Simulation summary

According to PBEsol (partly with r²SCAN force constants) + T-matrix and Boltzmann transport, tungsten substituting for silicon in 4H-SiC (4H polytype, quasi-cubic (k) Si site, charge +1, 1 unpaired electron, no free-carrier scattering, 1e20 defects/cm³) (remark: the same calculation in r2SCAN missed its lab check on dopants that give free carriers; the defect's scattering is probably a little low; leaves out scattering by the defect's spin or reorientation; rough, as its electronic state depends on the k-points; the force constants are rough; sensitive to a small gap between the defect's levels) has a mean defect scattering rate of 2 THz phonons of 340 ns⁻¹, a mean defect scattering rate of 3 THz phonons of 150 ns⁻¹, a mean defect scattering rate of 4 THz phonons of 390 ns⁻¹, a mean defect scattering rate of 6 THz phonons of 170 ns⁻¹, a mean defect scattering rate of 8 THz phonons of 100 ns⁻¹ and a mean defect scattering rate of 12 THz phonons of 98 ns⁻¹.

According to r²SCAN + T-matrix and Boltzmann transport, lanthanum substituting for gallium in GaInZnO$_{4}$ [R3m] (ordered model, neutral, 1e20 defects/cm³) (remark: this method missed its lab check; the real, disordered material conducts heat much less well) has a mean defect scattering rate of 1.5 THz phonons of 10 ns⁻¹.